Computed values

a mean-field microkinetic model on rev-vdW-DF2 (worse than guessing on published processes) predicts that the thermal ALD cycle TaBr₅ → Al(N(CH₃)₂)3 → H₂ for Al₃Ta on the Al-terminated (110) face of Al₃Ta (doses: 10 Pa for 2 s then 100 Pa for 10 s then 100 Pa for 10 s, with 5 s purges) (remark: this model missed its lab check; saturation is unsure, as dense layers rebuild the surface; by-products leave only because the model's crowding weakens their binding; self-limited growth, off the film's composition, with solid TaC favoured; not yet steady; may be a numerical spike) has a net areal density of Al atoms added per cycle at 200 °C of 0.00 atoms/nm² and a net areal density of Ta atoms added per cycle at 200 °C of 0.15 atoms/nm².

a mean-field microkinetic model on RPBE//rev-vdW-DF2 (worse than guessing on published processes) predicts that thermal AB-cycle ALD of Al₃Ti (A = TiI₄, B = Al(CH₃)₃) on Al-terminated Al₃Ti(110) (doses: 10 Pa for 2 s then 100 Pa for 10 s, with 5 s purges) (remark: this model missed its lab check; saturation is unsure, as dense layers rebuild the surface; no growth of Al3Ti, with solid C favoured; that may be false, as this functional puts deposition too far uphill; the co-reactant alone keeps depositing its own metal; not yet steady) has a net areal density of Al atoms added per cycle at 300 °C of 0.32 atoms/nm² and a net areal density of Ti atoms added per cycle at 300 °C of 0.00 atoms/nm².

a mean-field microkinetic model on rev-vdW-DF2 (worse than guessing on published processes) predicts that thermal ALD of TiAl on Al-terminated γ-TiAl(110) from Ti(C6H6)2, then Al(CH3)3, then H2 (doses: 10 Pa for 2 s then 100 Pa for 10 s then 100 Pa for 10 s, with 5 s purges) (remark: this model missed its lab check; the model has no sink for the precursor's carbon, so any that stays limits growth; saturation is unsure, as dense layers rebuild the surface; no growth of TiAl, with solid C favoured; that may be false, as this functional puts deposition too far uphill; not yet steady) has a net areal density of Al atoms added per cycle at 400 °C of 0.38 atoms/nm² and a net areal density of Ti atoms added per cycle at 400 °C of 0.00 atoms/nm².

a mean-field microkinetic model on rev-vdW-DF2 (worse than guessing on published processes) gives thermal ALD of Al3Sc on Al/Sc-terminated Al3Sc(111) from Sc(Me-amd)Cp2, then AlCl3, then H2 (doses: 10 Pa for 2 s then 100 Pa for 10 s then 100 Pa for 10 s, with 5 s purges, Me-amd: N,N'-dimethylacetamidinate) (remark: this model missed its lab check; the model has no sink for the precursor's carbon, so any that stays limits growth; saturation is unsure, as dense layers rebuild the surface; etching, with solid ScN favoured; that may be false, as this functional puts deposition too far uphill; the outcome rests on a by-product's vapour pressure, which is very unsure) a net areal density of Al atoms added per cycle at 300 °C of -4.1 atoms/nm² and a net areal density of Sc atoms added per cycle at 300 °C of -1.4 atoms/nm².